zinc blende GaAs, P_i center, in the q = +1 charge state by HSE06 (remark: from a small supercell, whose images affect the defect strongly) → nearest-neighbor P–Ga distance 2.23 Å, k_stretch(P–Ga) for the nearest Ga 12.5 eV/Å², P-As bond length (2 nearest As atoms) 2.32 Å, stretching force constant between phosphorus and each of its 2 nearest arsenic atoms 8.3 eV/Å², interatomic distance r(P–Ga) to the 2nd through 3rd closest Ga atoms 2.99 Å, radial force constant k_r between P and each of the 2nd to 3rd closest neighbouring Ga atoms 1.1 eV/Å²
3C-GaP by r2SCAN → P-Ga bond length (4 nearest Ga atoms) 2.37 Å, stretching force constant between phosphorus and each of its 4 nearest gallium atoms 6.4 eV/Å²